{"formula": "CaCu₄In", "sg": "F-43m, cubic", "case": "DFT-r2SCAN optimised crystal structure", "xc": "r²SCAN + SOC + Boltzmann transport with a constant mean free path", "remark": "the same calculation in r2SCAN missed its lab check; the mean Hall coefficient's sign depends on the scattering that is assumed", "ordinary Hall effect (OHE) coefficient at 295 K (weak field, negative for electrons) [×10⁻¹⁰ m³/C]": -0.039}
{"formula": "scission of a ring bond in cyclo[CCCH₂CH₂CCCH₂CH]*, yielding CCH₂CH₂CCCH₂CHC*, on Ir(111)", "xc": "r²SCAN+rVV10//rev-vdW-DF2", "remark": "not checked against measurements", "reaction energy for separately adsorbed reactants and products [eV]": -0.93}
{"formula": "the aqueous cleavage of the Si-O bond of SiF-O at a corner of the cage Si4O6, whose other corners bear H (a cluster model of SiO2) by HF2⁻", "case": "3 further explicit waters, etchant at 1 mol/L, a second alternative to the lowest path found, associative path", "xc": "LC-ωPBE-D3(BJ)/SMD//B3LYP-D4", "remark": "this method missed its lab check", "ΔG‡ at 25 °C (maximum rise in G from the reactants or any prior minimum) [kJ/mol]": 39.0}
{"formula": "layered hexagonal Al₀.₈₃Sc₀.₁₇N doped with 2.08 cat% La, held flat", "case": "stress-free, Al₃₉Sc₈LaN₄₈ SQS supercell, one configuration", "xc": "HSE06 on r²SCAN+rVV10 geometries", "remark": "this method missed its lab check", "computed band gap (counting any defect levels) [eV]": 3.4}
{"formula": "indium gallium zinc oxide", "sg": "P2/m, monoclinic", "case": "S dopant on an O site, Ga and Zn ordered in rows, charge +1, spin 1/2, on the O site with 2 Ga and 2 Zn at a mean 2.03 Å, about Cs symmetry, nucleus: O with 2 Ga at 1.89 Å and 1 Zn at 2.02 Å, 2.92 Å from the atom with the most spin", "xc": "PBEsol on HSE06 geometries", "remark": "this charge is never the stable one", "¹⁷O A_iso [MHz]": -12.7, "A_dip(¹⁷O) (A∥ = A_iso + 2A_dip) [MHz]": -6.04, "¹⁷O NQCC [MHz]": 6.13, "∫(ρ↑ − ρ↓) dV over the atom's Voronoi cell [electrons]": 0.037}
{"formula": "gas-phase ligand-exchange reaction Ga(CH₃)₃ + AlH₃ → GaH(CH₃)₂ + AlH₂(CH₃)", "xc": "ωB97X-D3(BJ)", "distance between the Ga and C atoms of the reacting bond in the first reactant [Å]": 1.97, "BO_Mayer(Ga–C) of the reacting bond in reactant 1": 1.03, "Hirshfeld charge q_Ga in reactant 1 [e]": 0.52, "internuclear distance of the reacting Al–H bond in the second reactant [Å]": 1.59, "Al–H Mayer bond order in the second reactant (reacting bond)": 0.95, "Al Hirshfeld charge (reactant 2) [e]": 0.49}
{"formula": "4H-SiC(0001), with one OH on each top Si atom", "case": "reaction O-H* + Hf(NMe2)4 → O-Hf(NMe2)3* + HNMe2 (with further changes of bonds; Hf(NMe2)4 = tetrakis(dimethylamido)hafnium), 0.98 nm² cell", "xc": "rev-vdW-DF2//r²SCAN+rVV10", "remark": "not checked against measurements; includes a surface proton's move; on the hexagonally stacked one of this polytype's two terraces; other bonds change too", "reaction energy from the separated reactants to the adsorbed products [eV]": -1.11, "ΔE_r for non-interacting reactants going to non-interacting products [eV]": -1.03, "desorption energy of the gaseous by-product [eV]": 0.08}
{"formula": "amorphous HfO₂ film surface with an areal OH density of 6.7/nm²", "case": "dimethylbis(methylcyclopentadienyl)hafnium adsorbed, 1.19 nm² surface unit cell", "xc": "optB88-vdW//r²SCAN+rVV10", "remark": "not checked against measurements; crowded by its periodic images; one patch of a glass that a learned potential made", "E_ads of the molecule (negative = bound) [eV]": -1.53}
{"formula": "CHCHCHC* → CHCHCH* + C* on Si-terminated tetragonal MoSi₂(112)", "xc": "optB88-vdW//rev-vdW-DF2", "remark": "not checked against measurements; the surface itself rearranges", "reaction energy for separately adsorbed reactants and products [eV]": 1.08}
{"formula": "amorphous In-Ga-Zn oxide (In:Ga:Zn = 5:1:6)", "case": "O atom (bonded to 2 In, 1 Ga and 1 Zn; 2.69 Å from the defect) at an O vacancy (charge 0; the missing O was bonded to 2 In, 1 Ga and 1 Zn; nearest metals Ga at 1.6 Å, In at 1.8 Å, Zn at 2.3 Å, In at 2.7 Å and In at 3.5 Å)", "xc": "LAK on r²SCAN geometries", "remark": "such values missed their lab check; a learned potential made the glass", "¹⁷O quadrupole coupling constant (C_Q) [MHz]": 3.62}
{"formula": "α-cristobalite SiO₂(101) slab with single (Q3) silanols at a coverage of 4.9 nm⁻²", "case": "O atom (in C3H8AlO2; bonded to C and Al; accepting an H bond from O) of the adsorbed product of the step O-AlMe(OiPr)* + H2O → O-Al(OH)(OiPr)* + CH4 (earlier: AlMe2(OiPr) monomer binds at O-H and loses Me as CH4), 0.61 nm⁻² coverage", "xc": "r²SCAN+rVV10", "remark": "the product may have lower forms", "bond length d(O-C) [Å]": 1.44, "bond length d(O-Al) [Å]": 1.73, "H-to-acceptor distance in the hydrogen bond received from oxygen [Å]": 1.58, "z coordinate relative to the highest non-hydrogen atom of the slab without adsorbate [Å]": 1.2}
{"formula": "alpha-aluminum(III) oxide", "case": "Sb dopant on an Al site, overall spin moment 1 μB when the defect charge is +1, 0 μB when it is 0", "xc": "HSE06", "remark": "one charge is never the lowest (negative U); such values missed their lab check", "spectral width of the emission at T = 0 K (e⁻ capture, initial q = +1) [eV]": 0.75, "photoluminescence linewidth at 0 K for recombination of a valence-band hole with the defect in charge state 0 [eV]": 0.69}